Computed values

amorphous In-Ga oxide (In:Ga = 1:5), O atom (bonded to 1 In and 2 Ga; 2.89 Å from the defect) at an O vacancy (charge +2; the missing O was bonded to 4 Ga; nearest metals Ga at 2.2 Å, Ga at 2.2 Å, Ga at 2.5 Å, Ga at 2.7 Å and Ga at 3.5 Å) by DFT-r2SCAN (remark: such values missed their lab check; a learned potential made the glass) → C_Q (e²qQ/h) of ¹⁷O 5.79 MHz, asymmetry ηQ of the quadrupole coupling tensor 0.44
CH3NH2* → CH3NH* + H* on Ir(111) by rev-vdW-DF2 (remark: this method missed its lab check) → forward barrier Ea,fwd, referenced to the adsorbed reactant 1.21 eV, saddle-point energy with respect to the gaseous reactant -0.32 eV
(111) surface of rhodium carrying 9.1 F per nm² on the terrace, etch step *RhF2 + *F → RhF3(g) (the Rh is an adatom, and takes F from the terrace), 0.99 nm² cell by RPBE//r2SCAN+rVV10 (remark: not checked against measurements; its electronic state is in doubt; r2SCAN+rVV10's magnetism here may be an artefact; the open-shell product is less sure) → ΔE_rxn including desorption of the products 0.45 eV, energy to desorb the gaseous product 0.49 eV, product desorption energy from the most stable adsorption geometry found 1.05 eV
wurtzite-type AlN, (0001) film at -3% biaxial strain, single domain by r2SCAN+rVV10 (remark: not checked against measurements) → piezoelectric stress coefficient e33 1.03 C m⁻², piezoelectric stress coefficient e31 -0.77 C m⁻², piezoelectric stress coefficient e15 -0.53 C m⁻², piezoelectric stress constant e31,f of a clamped thin film -1.01 C m⁻²
pristine TiN(100), N atom (in C2H6N; bonded to 2 C, and to Ti of the surface) of the adsorbed product of the step SiMe2(NMe2)2 → SiMe2(NMe2)* + NMe2*, coverage 0.86 per nm² by r2SCAN on r2SCAN+rVV10 geometries (remark: the product may have lower forms) → net Bader charge of the nitrogen atom in the ground state -1.22 e, Bader charge of N with the core hole (hole charge included) -1.19 e, Bader electrons gained by the adsorbate upon core-hole creation (overestimates the charge transfer) 0.56
tantalum metal (Ta) in Im-3m, in tension along [111], other stresses relaxed by DFT-r2SCAN (remark: the structure may change to another form before the highest stress; past the first instability in r2SCAN) → dilatation at 37.5% applied strain in tension 14.6 %, dilatation at 40% applied strain in tension 15.5 %, dilatation at 42.5% applied strain in tension 15.8 %
amorphous In-Ga-O with In:Ga = 1:2, Ga atom (bonded to 4 O; 3.02 Å from the defect) at an O vacancy (charge 0; the missing O was bonded to 2 In and 1 Ga; nearest metals Ga at 1.6 Å, In at 1.9 Å, In at 2.4 Å, Ga at 3.0 Å and Ga at 3.4 Å) by DFT-r2SCAN (remark: not checked against measurements; a learned potential made the glass; with the core hole its sign may differ) → initial-state ΔBE(Ga 1s) vs. the Ga mean in the defect-free film 0.16 eV, defect-induced initial-state shift in the Ga 1s binding energy of the same atom 0.02 eV
Σ75 (7-51)[11-2] symmetric tilt grain boundary in bcc Mo by DFT-PBEsol (remark: not checked against measurements) → W_sep 4.73 J/m²